{"formula": "rhombohedral Cu₃BS₃", "sg": "R3c", "xc": "HSE06", "calculated band gap [eV]": 1.5}
{"formula": "orthorhombic CuSi₂P₃", "sg": "Imm2", "xc": "HSE06", "calculated band gap [eV]": 0.3}
{"formula": "orthorhombic NaMoO₂(IO₄)", "sg": "P2₁2₁2", "xc": "HSE06", "calculated band gap [eV]": 4.5}
{"formula": "orthorhombic La₄BiO₄Cl", "sg": "Cmmm", "xc": "HSE06", "calculated band gap [eV]": 2.4}